Simulation summary

compound  symmetry  case  expt.  theory  remark  net magnetic moment μ [μ_B/atom]
Ag3CoMn3O8  P-1  -  -  r2SCAN  -  0.87
Co8GeSi3  Pm  -3% uniaxial strain along [010], other dimensions held  -  PBEsol  -  0.11
Be3CuO4  Amm2  -  -  PBE+U  -  0.12
Au4CeSi2  Cmmm  +3% biaxial strain in the (100) plane  -  PBE  -  0.11
La2NiO5Sr  I4/mcm  -  -  PBE+U  -  0.22
BaMn2As2 (barium manganese arsenide)  I4/mmm  at 20 GPa  -  PW91  -  0.59
Sr2ZrOsO6  P4/mmm  -  -  rSCAN  -  0.20
BaSrRu2O6  Imm2  -  -  PW91  -  0.34
EuTiGe3O9  P-6c2  -  -  PBE+U  -  0.50
CuMnTe2  P-3m1  -  -  PBE  -  1.00
Cu2NiSe3  P-6m2  -  -  PBE  -  0.10
CdMnTe2  R-3m  -  -  RPBE  -  0.00
Fe3GaO6  R3  -  -  mBJ  -  0.50
AlFe3H  Pm-3m  spins ferromagnetic  -  PBEsol  -  1.22
SrLa3VO8  Cmcm  -  -  PBE+U  -  0.00
VPt2Se6  -  sheet  -  vdW-DF-cx  -  0.13
Fe2NiPt  Pmm2  -  -  r2SCAN  -  1.73
Co2PtNi  C2/m  +2.4% biaxial strain in the (001) plane  -  PBE  -  1.11
B20 manganese monogermanide  -  -  saturation moment per atom 0.95 μB (B20, in a saturating field, 5 K, approximate; field-induced technical saturation above about 13 T, helimagnet, magnetization curves)  SCAN  -  1.06
CdMnO2  R-3m  -  -  PBE  not the ground state  1.24
Cu2NNi2  P4/mmm  +1.6% uniaxial strain along [110], other dimensions held  -  PBEsol  -  0.07
FeKTe2  C2/c  -  -  HSE06  -  0.00
NbO4V  Cmmm  +3% biaxial strain in the (010) plane, other dimensions held  -  PBEsol  -  0.32
CoNiPdRu  Pmmm  -  -  PBEsol  -  0.99